Computed values

Ti2CN (space group I41/amd), bound B–vacancy pair, with the vacancy on the N site, by PBEsol on rescaled r2SCAN geometries (remark: not checked against measurements) -> log10 of the vacancy concentration per host atom required to trap 50% of the B at 100 °C -42.6, log10 of the vacancy concentration per host atom required to trap 50% of the B at 400 °C -23.8, log10 of the vacancy concentration per host atom required to trap 50% of the B at 800 °C -15.1